Simulation summary

| compound | space group | case | method | remark | result |
|---|---|---|---|---|---|
| GeSi$_{3}$O$_{8}$ | Immm | Sb$_\text{Ge}$, site fraction 1/4 | r²SCAN+D3(BJ) | doubtful: it includes the strain energy of another functional's geometry | energy of substitution 4.61 eV |
| TiVGe$_{4}$ | F222 | - | SevenNet-l3i5 (machine-learned potential) | - | heat of formation -0.28 eV per atom |
| Mg$_{3}$Cu$_{2}$As$_{2}$Te | P4/mmm | V$_\text{Mg}^{0}$ (6-fold site), 32-atom supercell | GGA-PBEsol | - | average DOS within approximately ±0.4 eV of the Fermi level 0.375 states/eV per atom |
| Ti$_{2}$PtZn(110) surface | P4mm | 4.6 Å slab | LDA | - | work function φ 4.56 eV |
| Hf$_{3}$Zr$_{3}$N$_{6}$SO$_{2}$ | Cm | - | MACE-MPA-0+D3(BJ) (machine-learned potential) | - | polycrystalline transverse sound velocity 2.907 km/s; Debye temperature from elastic constants 416.7 K |
| CuIn$_{4}$(110) surface | Ccce | 8.2 Å slab | GGA-PBEsol | - | average DOS within approximately ±0.2 eV of the Fermi level 0.476 states/eV per atom |
| In$_{2}$NP(11-20) surface | P3m1 | 5.7 Å slab | PBE+D3(BJ) | - | CBM depth below vacuum 4.56 eV |
| SnSi$_{3}$C$_{4}$ | P3m1 | In$_\text{Sn}$, site fraction 1/4 | GGA-PBEsol | - | unit-cell edge length a 3.182 Å; lattice constant c 10.62 Å; avg. dopant–NN distance (4 neighbors) 2.132 Å; ΔV/V (per-atom volumes) -0.238 % |
| Sn2Si4C5Ge | Pm | neutral C-on-Sn antisite (4-fold site), 24-atom cell, from the pure elements | r²SCAN | - | defect formation enthalpy ΔH$_{f}$ 1.76 eV |
| Co$_{2}$Cu(001) surface | P2/m | 12.1 Å slab | GGA-PBEsol | - | surface energy per unit area 1.99 J/m² |
| WVO4 | Cmmm | (100) surface, 10.0 Å film | GGA-PBE | - | average DOS within approximately ±0.2 eV of the Fermi level 0.420 states/eV per atom; spin polarization near the Fermi level 58.10 % |
| C40 vanadium disilicide(0001) surface | - | 8.5 Å slab | RPBE | doubtful: it includes the strain energy of another functional's geometry | surface energy per unit area 1.97 J/m² |